ωB97M-V//PBE0-D3(BJ) gives the gas-phase reaction GaH3(NMe3) → GaH3 + NMe3 (remark: this method missed its lab check) a ΔH$_{diss}$(298 K) of the bond of 104.6 kJ mol⁻¹, a reaction Gibbs energy, Δ$_{r}$G, at T = 298 K and p = 1 bar of 60 kJ mol⁻¹, a reaction Gibbs energy, Δ$_{r}$G, at T = 500 K and p = 1 bar of 30 kJ mol⁻¹ and a reaction Gibbs energy, Δ$_{r}$G, at T = 700 K and p = 1 bar of 1 kJ mol⁻¹. DD-PBE0 predicts that an O vacancy in amorphous In-Zn oxide (In:Zn = 1:5) (150-atom sample no. 1) (remark: a learned potential made the glass; not checked against measurements; corrected for the glass's own relaxation) has a long-range migration barrier from the lowest-energy site, charge state +2 of 1.16 eV. PW6B95-D3(BJ)//ωB97X-D3(BJ) predicts that the gas-phase reaction SiCl3(CH2CH2CH3) + Si(OH)(OSiH3)3 → SiCl2(OH)(CH2CH2CH3) + SiCl(OSiH3)3 (second reactant: a molecular model of a lone silanol; surface modeled: silica) (remark: not checked against measurements) has an enthalpy of reaction at 298 K of -3.0 kJ mol⁻¹. r2SCAN+rVV10 with HSE06 band edges predicts that an arsenic atom occupying a selenium lattice site in cristobalite-like germanium diselenide (I$\bar{4}$2d, tetragonal) (growth conditions chosen to minimise the dopant's formation energy, chemical potentials of 0 eV (As) and -0.29 eV (Se) referenced to the elements) (remark: not checked against measurements) has an E$_{f}$(q = +1, E$_{F}$ = E$_{VBM}$) of 0.61 eV, an E$_{f}$(q = 0, E$_{F}$ = E$_{VBM}$) of 0.98 eV, an E$_{f}$(q = -1, E$_{F}$ = E$_{VBM}$) of 2.25 eV and a formation energy with the Fermi level at midgap of 0.98 eV.